Computed values

| compound | space group | system | theory | remark | result |
|---|---|---|---|---|---|
| La6IrTe2 | P-62m | - | PBEsol | - | N(E) within ~0.4 eV of E_F 0.974 states/eV per atom; VRH shear modulus G 32.12 GPa; VRH-averaged elastic modulus E 81.21 GPa; single-crystal elastic constant C11 96.70 GPa; single-crystal elastic constant C12 41.36 GPa; single-crystal elastic constant C13 36.60 GPa |
| Fe4Co3Pd | I4_1/amd | - | PBEsol | - | N(E) within ~0.4 eV of E_F 0.947 states/eV per atom; spin polarisation in the vicinity of the Fermi level -66.41 %; single-crystal elastic constant C11 208.9 GPa; single-crystal elastic constant C12 213.8 GPa; single-crystal elastic constant C13 189.0 GPa; single-crystal elastic constant C33 238.7 GPa |
| Zr3TiWSi3 | P-6c2 | hafnium substitutional on titanium (Hf_Ti), on 1 of 4 sublattice sites | r2SCAN | - | N(E) within ~0.4 eV of E_F 0.554 states/eV per atom |
| Ba3Pt4Sn4 | I-43m | - | HISS | - | N(E) within ~0.4 eV of E_F 0.512 states/eV per atom; VRH shear modulus G 9.93 GPa; VRH-averaged elastic modulus E 28.56 GPa; single-crystal elastic constant C11 121.2 GPa; single-crystal elastic constant C12 53.92 GPa; single-crystal elastic constant C44 2.95 GPa |
| Nb6Mo5Ge | C2/m | - | r2SCAN | - | N(E) within ~0.4 eV of E_F 0.591 states/eV per atom |
| InGa2Bi3 | P2/m | - | PBEsol | - | N(E) within ~0.4 eV of E_F 0.464 states/eV per atom; excess enthalpy over a mechanical mixture of P4/mmm InBi and P4/mmm GaBi 5.608 meV atom⁻¹ |
| Mg2Cu3Ge | P63/mmc | Fe substituting for Cu, 1 in 18 | HSE06 | - | N(E) within ~0.4 eV of E_F 0.166 states/eV per atom; spin polarisation in the vicinity of the Fermi level -1.64 %; net magnetic moment of the simulation cell (spin only) 2.853 μB; maximum site-projected spin moment 2.902 μB |
| La2Ni3Ga2 | P2_1/m | tin substitutional on gallium (Sn_Ga), on 1 of 8 sublattice sites | HSE06 | - | N(E) within ~0.4 eV of E_F 0.491 states/eV per atom |
| Y2ScGa6 | P-31m | neutral gallium on the scandium site (Ga_Sc), simulation box of 54 atoms | PBEsol | - | N(E) within ~0.4 eV of E_F 0.447 states/eV per atom |
| La3Ru2Sn7 | P2/m | Sb substituting for Sn (site 3 of 4), 1 in 14 | r2SCAN | - | N(E) within ~0.4 eV of E_F 0.570 states/eV per atom |
| YbPd2 | Fd-3m | - | HSE06 | - | N(E) within ~0.4 eV of E_F 0.327 states/eV per atom |
| V2ZnN | P6_3/mmc | neutral nitrogen on the zinc site (N_Zn), simulation box of 32 atoms | WC | - | N(E) within ~0.4 eV of E_F 0.649 states/eV per atom |
| Hf4TaSe10 | P-3m1 | Cl substituting for Se (site 1 of 5), 1 in 40 | optB88-vdW | - | N(E) within ~0.4 eV of E_F 0.259 states/eV per atom |
| cubic perovskite SrNiO3 | - | neutral missing strontium atom (V_Sr), simulation box of 40 atoms | r2SCAN | doubtful: the cells may be in different spin or electronic states, so their differences needn't come from the stated change | N(E) within ~0.4 eV of E_F 0.843 states/eV per atom; net magnetic moment of the simulation cell (spin only) 7.144 μB; maximum site-projected spin moment 0.430 μB |
| Zr5Te6 | P-3m1 | potassium substitutional on zirconium (K_Zr) (site 1 of 4), on 1 of 15 sublattice sites | PBEsol | - | N(E) within ~0.4 eV of E_F 0.687 states/eV per atom |
| Mg8Au3Bi2 | Cmmm | - | r2SCAN-L | - | N(E) within ~0.4 eV of E_F 0.273 states/eV per atom |
| BaSbAs | P3m1 | silicon substitutional on arsenic (Si_As), on 1 of 9 sublattice sites | PBEsol | - | N(E) within ~0.4 eV of E_F 0.366 states/eV per atom |
| A15 Mo3Si | Pm-3n | V substituting for Si, 1 in 8 | HSE12s | - | N(E) within ~0.4 eV of E_F 0.446 states/eV per atom |
| Ni6ZnAl8 | R-3 | Cu substituting for Al (11-fold site), 1 in 16 | LDA | - | N(E) within ~0.4 eV of E_F 0.386 states/eV per atom |
| IrPdNi2Si2 | P4mm | bismuth substitutional on silicon (Bi_Si) (next to 1 Ir, 4 Ni and 4 Pd), on 1 of 8 sublattice sites | vdW-DF-cx | - | N(E) within ~0.4 eV of E_F 0.372 states/eV per atom |
| NbIr2 | I4_1/amd | - | OFR2 | - | N(E) within ~0.4 eV of E_F 0.600 states/eV per atom |
| In2Au2Sn | P-3m1 | - | MS-B86bl | - | N(E) within ~0.4 eV of E_F 0.422 states/eV per atom |
| La6Cu3Zn10In2Ga9 | P2 | two widely spaced dopants | HSEsol | doubtful: the average over energy may be far from the value at the Fermi level itself, and can even change the other way | N(E) within ~0.4 eV of E_F 0.316 states/eV per atom |
| Mo2Ir3Rh3 | P-6m2 | platinum substitutional on iridium (Pt_Ir), on 1 of 9 sublattice sites | HISS | - | N(E) within ~0.4 eV of E_F 0.566 states/eV per atom |
| Ti3Rh6FeCo2 | C2/m | - | LDA | not the ground state | N(E) within ~0.4 eV of E_F 1.092 states/eV per atom; spin polarisation in the vicinity of the Fermi level -9.99 %; maximum site-projected spin moment 1.925 μB |
| YCu4 | Fmmm | - | PBEsol | - | N(E) within ~0.4 eV of E_F 0.453 states/eV per atom |
| BaGa2Ge2 | P-3m1 | - | PBEsol | - | N(E) within ~0.4 eV of E_F 0.276 states/eV per atom |
| Ta4NbV3C8 | Pmm2 | B substituting for C (site 4 of 6), 1 in 16 | rMS-RPBEl | - | N(E) within ~0.4 eV of E_F 0.406 states/eV per atom |
| Sc3CoGa3Ge2 | P31m | - | LDA | - | N(E) within ~0.4 eV of E_F 0.380 states/eV per atom |
| Zr4Nb2C3N3 | C2/m | neutral missing carbon atom (V_C) (site 2 of 2), simulation box of 36 atoms | HSE06 | - | N(E) within ~0.4 eV of E_F 0.239 states/eV per atom |
| Y2AuZn3Ga4 | P-4m2 | neutral C interstitial, 30-atom cell | r2SCAN | - | N(E) within ~0.4 eV of E_F 0.307 states/eV per atom |
| ScPd5Sb | P4/mmm | - | AM05 | - | N(E) within ~0.4 eV of E_F 0.242 states/eV per atom |